Computed values

## intermetallic ScRuZn5 (P4/mmm), -1.2% biaxial strain in the (001) plane
MS-PBEl results
remark: doubtful: the differences between the cells may be largely numerical noise or rounding
volume per atom: 16.7 Å^3/atom

## Bi7SbTe12 (Pm)
PET-OMAD-S+D3(BJ) (machine-learned potential) results
volume per atom: 30.6 Å^3/atom